First-principles data

polar orthorhombic (Pca21) ZrO2 with Er on 6.25% of the cation sites and compensating vacancies on 1.56% of the O sites (stress-free, one quasi-random Zr30Er2O63 cell, uniform polarization reversal through the tetragonal structure) was studied in PBEsol (remark: the same calculation in r2SCAN+rVV10 missed its lab check; real films switch at far lower fields), where its intrinsic coercive field from the path's steepest slope (forward) equals 7.6 MV/cm and its intrinsic coercive field from the path's steepest slope (backward) equals 6.1 MV/cm.
wurtzite-structure AlN with 8.33% of its cation sites occupied by Sc ((0001) film, -1% biaxial strain, Al44Sc4N48 SQS cell, homogeneous polarization switching via the h-BN-like structure) was studied in PBEsol (remark: the same calculation in r2SCAN+rVV10 missed its lab check; real films switch at far lower fields), where its intrinsic coercive field from the path's steepest slope (forward) equals 36.4 MV/cm and its intrinsic coercive field from the path's steepest slope (backward) equals 36.3 MV/cm.
Within PBEsol, polar orthorhombic (Pca21) Hf0.5Zr0.5O2 with Mg on 3.12% of the cation sites and compensating vacancies on 1.56% of the O sites ((111) film at -1% biaxial strain, one quasi-random Zr16Hf15MgO63 cell, uniform polarization reversal through the tetragonal structure) (remark: the same calculation in r2SCAN+rVV10 missed its lab check; real films switch at far lower fields) is found to have an intrinsic coercive field from the path's steepest slope (forward) of 11.3 MV/cm and an intrinsic coercive field from the path's steepest slope (backward) of 10.1 MV/cm.
Within r2SCAN, wurtzite AlN with La on 16.7% of the cation sites ((0001) film at -1% biaxial strain, one quasi-random Al40La8N48 cell, uniform polarization reversal through the layered hexagonal structure) (remark: the same calculation in r2SCAN+rVV10 missed its lab check; real films switch at far lower fields) is found to have an intrinsic coercive field from the path's steepest slope (forward) of 46.4 MV/cm and an intrinsic coercive field from the path's steepest slope (backward) of 46.0 MV/cm.
Within r2SCAN, polar orthorhombic (Pca21) Hf0.5Zr0.5O2 with Gd on 6.25% of the cation sites and compensating vacancies on 1.56% of the O sites (Hf15Zr15Gd2O63 SQS (one configuration), (001) film strained biaxially by 0%, collective polarization reversal, anions crossing the cation planes, Pbcm-mediated) (remark: the same calculation in r2SCAN+rVV10 missed its lab check; real films switch at far lower fields) is found to have an intrinsic coercive field from the path's steepest slope (forward) of 17.9 MV/cm and an intrinsic coercive field from the path's steepest slope (backward) of 17.3 MV/cm.
wurtzite-structure ZnO with 50% of its cation sites occupied by Ca (stress-free, one Zn24Ca24O48 SQS, homogeneous ferroelectric reversal along the path through the layered-hexagonal nonpolar reference) was studied in r²SCAN+rVV10 (remark: this method missed its lab check; real films switch at far lower fields), where its intrinsic coercive field from the path's steepest slope (forward) equals 5.3 MV/cm and its intrinsic coercive field from the path's steepest slope (backward) equals 4.4 MV/cm.
Within PBEsol, polar orthorhombic (Pca21) HfO2 with Ca on 6.25% of the cation sites and compensating vacancies on 3.12% of the O sites (0 GPa, one Hf30Ca2O62 quasirandom supercell, spatially uniform +P to −P switching, tetragonal pathway) (remark: the same calculation in r2SCAN+rVV10 missed its lab check; the tetragonal structure is distorted; real films switch at far lower fields) is found to have an intrinsic coercive field from the path's steepest slope (forward) of 14.7 MV/cm and an intrinsic coercive field from the path's steepest slope (backward) of 9.7 MV/cm.
Within r2SCAN, polar orthorhombic (Pca21) ZrO2 with Gd on 3.12% of the cation sites and Ta on 3.12% of the cation sites (stress-free, one quasi-random Zr30GdTaO64 cell, uniform polarization reversal with the polar and spacer layers swapping roles) (remark: the same calculation in r2SCAN+rVV10 missed its lab check; another path to the same state is lower; real films switch at far lower fields) is found to have an intrinsic coercive field from the path's steepest slope (forward) of 12.1 MV/cm and an intrinsic coercive field from the path's steepest slope (backward) of 11.8 MV/cm.
Pca2₁ HfO2 ((111)-oriented film under +2% epitaxial (biaxial) strain, coherent polarization switching through the tetragonal phase) was studied in LDA (remark: the same calculation in r2SCAN+rVV10 missed its lab check; the tetragonal structure is no minimum here, so the path may pass by others; real films switch at far lower fields), where its intrinsic coercive field from the path's steepest slope (forward) equals 15.5 MV/cm and its intrinsic coercive field from the path's steepest slope (backward) equals 15.5 MV/cm.
Within LDA, polar orthorhombic (Pca21) ZrO2 with Ce on 6.25% of the cation sites, with the dopants filling adjacent cation planes in turn, normal to the polar phase's c axis (stress-free, Zr30Ce2O64 cell, uniform polarization reversal through the tetragonal structure) (remark: the same calculation in r2SCAN+rVV10 missed its lab check; real films switch at far lower fields) is found to have an intrinsic coercive field from the path's steepest slope (forward) of 7.6 MV/cm and an intrinsic coercive field from the path's steepest slope (backward) of 7.6 MV/cm.
wurtzite AlN with Sc on 41.7% of the cation sites, with the dopants confined to every second basal plane (stress-free, Al28Sc20N48 cell, uniform polarization reversal through the layered hexagonal structure) was studied in r²SCAN+rVV10 (remark: this method missed its lab check; real films switch at far lower fields), where its intrinsic coercive field from the path's steepest slope (forward) equals 13.4 MV/cm and its intrinsic coercive field from the path's steepest slope (backward) equals 13.4 MV/cm.
Within r²SCAN+rVV10, Hf0.5Zr0.5O2:(V,N) in the polar Pca2₁ phase, 12.5% cation-site V and 6.25% anion-site N (0 GPa, one Hf14Zr14V4O60N4 quasirandom supercell, spatially uniform +P to −P switching, cross-plane oxygen motion through Pbcm) (remark: this method missed its lab check; real films switch at far lower fields) is found to have an intrinsic coercive field from the path's steepest slope (forward) of 24.2 MV/cm and an intrinsic coercive field from the path's steepest slope (backward) of 11.3 MV/cm.